Computed values

| formula | space group | case | functional | remark | effective mass of electrons [m0] | expt. |
|---|---|---|---|---|---|---|
| C14H14NiO16 | P-1 | - | vdW-DF | - | 3.05 | - |
| MgCu2SiSSe3 | Cm | -1.6% biaxial strain in the (001) plane | WC | - | 0.16 | - |
| BaCu2TiS4 | I222 | under 4.5 GPa pressure | N12 | - | 0.51 | - |
| β-quartz GeO2 | P6222 | - | r2SCAN meta-GGA | - | 0.39 | - |
| W4S3Se5 | Pm | - | MS2 | doubtful | 0.52 | - |
| C48H20I4 | P-1 | - | OFR2 | doubtful | 3.11 | - |
| 15R-SiC | - | -1.6% [1-100] uniaxial strain | r2SCAN meta-GGA | - | 0.35 | unstrained SiC (15R, R3m): electron mass = 1 m_e |
| Sr4Sn3O10 | I4/mmm | +0.8% biaxial strain in the (100) plane | r2SCAN+rVV10 | - | 0.31 | - |
| K2PdHg2Cl8 | C2/m | - | GGA-PBEsol | doubtful | 1.48 | - |
| orthorhombic Sr2Ge | Pnma | - | WC | - | 0.11 | - |
| C2H7N3O2 | P-1 | under 2 GPa pressure | HSE06+D3(BJ) | - | 2.80 | - |
| RuP4 | C2221 | at the lattice parameters of FeP4 | BLYP | - | 0.34 | - |